compound  symmetry  method  formation enthalpy [eV/atom]
LiMgBO₃  P1̄, no. 2  DFT-PBEsol  -2.6
TaPt₂  Cmcm, no. 63  DFT-PBEsol  -0.8